Computed values

r2SCAN+rVV10 predicts that monoclinic RbGeCl2F in #11 has an atomic volume of 29.1 Å3/atom.

r2SCAN+rVV10 predicts that Sb2Se2ICl in Pmn21 has an atomic volume of 29.8 Å3/atom.

r2SCAN meta-GGA predicts that rhombohedral Ni4Ge3P9 in #146 has an atomic volume of 15.4 Å3/atom.

r2SCAN meta-GGA gives Cs2Te3 in Cmc21 an atomic volume of 47.0 Å3/atom.

r2SCAN+rVV10 gives monoclinic NiPtP4 in #10 an atomic volume of 14.9 Å3/atom.

r2SCAN+rVV10 predicts that monoclinic Tl2Ba3I8 in #5 has an atomic volume of 43.0 Å3/atom.

r2SCAN meta-GGA gives cubic Sc3BBi in #221 an atomic volume of 20.4 Å3/atom.

r2SCAN+rVV10 predicts that AgZnMoO4(OH) in Pnma has an atomic volume of 12.1 Å3/atom.

r2SCAN+rVV10 predicts that rhombohedral Cs2SnSiH6 in #160 has an atomic volume of 20.1 Å3/atom.

r2SCAN meta-GGA predicts that tetragonal K4PdH4Te in #139 has an atomic volume of 26.2 Å3/atom.

rev-vdW-DF2 gives trigonal TlPb2S2F in #156 an atomic volume of 25.1 Å3/atom.

r2SCAN meta-GGA predicts that rhombohedral Tl4ZnCl6 in #167 has an atomic volume of 29.2 Å3/atom.

r2SCAN+rVV10 predicts that monoclinic ordered CsTe0.5Se1.5 in #8 has an atomic volume of 40.6 Å3/atom.

r2SCAN meta-GGA predicts that tetragonal SnMoO4 in #88 has an atomic volume of 14.2 Å3/atom.

r2SCAN meta-GGA gives hexagonal Li2IrN in #191 an atomic volume of 12.5 Å3/atom.

r2SCAN meta-GGA predicts that orthorhombic Na2AuAs in #63 has an atomic volume of 22.4 Å3/atom.